DFT results

| compound | symmetry | case | method | remark | highest optical phonon frequency at Γ [1/cm] |
|---|---|---|---|---|---|
| RbNa2TeH | No. 123 | - | PBEsol | doubtful; without LO-TO splitting | 916 |
| YIrCoSi2 | No. 119 | - | HSE06 | without LO-TO splitting | 464 |
| L12 MnPt3 | Pm-3m | -0.8% biaxial strain in the (110) plane | PBEsol | without LO-TO splitting | 218 |
| La2Pt2Hg | Immm | - | SevenNet-0 (machine-learned potential) | doubtful: it relaxed to a cell whose proportions differ from the given one's by over 8%; without LO-TO splitting | 131 |